formula; case; theory; remark; BE(Ga 2p3/2) relative to E_vac of the surface prior to adsorption (single-line experimental calibration) [eV]
bare In0.5Ga0.5As(110); "surface Ga atom (bonded to 2 As, and to O of the adsorbate; 1.1 Å below the adsorbate-free surface's top heavy atom) beside reacted O3 (split into O2 (on As and Ga) and O (on As and Ga)), coverage 0.69 per nm²"; HSE06 ΔSCF on r²SCAN+rVV10 geometries; "its lab check passed, but had no case like this; the alloy is an ordered stand-in; its calibration, in a metal, may not carry over; other products may be lower"; 1122.33
hydroxyl-covered β-Ga2O3(010) slab with 5.8 terminal and 5.8 bridging OH per nm² of surface; "surface Ga atom (bonded to 5 O, and to O of the adsorbate; 1.8 Å below the adsorbate-free surface's top heavy atom) beside the adsorbed product of the step O-GaEt2* + N2O → O-GaEt(OEt)* + N2 (earlier: GaEt3 binds at O-H and loses Et as C2H6), coverage 0.73 × 10¹⁴ cm⁻²"; PBEsol ΔSCF on r²SCAN+rVV10 geometries; "its lab check passed, but had no case like this; its calibration, in a metal, may not carry over; the product may have lower forms"; 1122.09
amorphous InGaZnO4 with 6.9 OH groups/nm²; "surface Ga atom (bonded to 3 O, and to N of the adsorbate; 1.5 Å below the adsorbate-free surface's top heavy atom) beside the adsorbed product of the step O-SnMe(NMe2)2* + H2O → O-SnMe(NMe2)(OH)* + HNMe2 (earlier: SnMe(NMe2)3 binds at O-H and loses NMe2 as HNMe2), coverage 0.86 × 10¹⁴ cm⁻²"; PBEsol ΔSCF on r²SCAN+rVV10 geometries; "its lab check passed, but had no case like this; one small patch, and a learned potential made the glass; the surface is metastable, as it has a lower form; its calibration, in a metal, may not carry over; the product may have lower forms"; 1122.03
bare, unpassivated (110) GaAs; "surface Ga atom (bonded to 3 As, and to C of the adsorbate; 0.2 Å below the adsorbate-free surface's top heavy atom) beside intact adsorbed AlEt3, coverage 0.74 × 10¹⁴ cm⁻²"; HSE06 ΔSCF on r²SCAN+rVV10 geometries; "its lab check passed, but had no case like this; partly dissociated, with a bond stretched by over 18%; its calibration, in a metal, may not carry over"; 1121.40